DFT results

| Crystal | System | Functional | Remark | Result |
|---|---|---|---|---|
| O-site C with added H close to the a-Al2O3/a-InGa3Zn2O8 interface | in the amorphous InGa3Zn2O8, 5.9 Å away from interface 1 | HISS | one site in one model; a metastable level in HSE06; the passivant doesn't stay bonded at the defect; includes a wider rearrangement of the stack; the same calculation in HSE06 missed its lab check | thermodynamic transition level ε(+4/+3) relative to the valence band maximum of amorphous InGa3Zn2O8 1.69 eV |
| oxygen interstitial near the heterointerface of an amorphous HfO2 film on amorphous InGa3Zn2O8 | distance to interface 1 = 0.7 Å, in a-HfO2, CN(O) = 2 at q = +2, CN(Hf) = 2 and CN(Zn) = 2 at q = -2 | HISS | one site in one model; a metastable level in HSE06; includes a wider rearrangement of the stack; not converged with the cell's size; the same calculation in HSE06 missed its lab check | thermodynamic transition level ε(0/-1) relative to the valence band maximum of amorphous InGa3Zn2O8 2.90 eV |